crystal; space group; functional; DOS at the Fermi level (SOC included) [per eV per atom]; cohesive energy with SOC [eV atom⁻¹]
PtRh₈Y₃; R-3m, No. 166; DFT-r2SCAN; 0.78; 5.62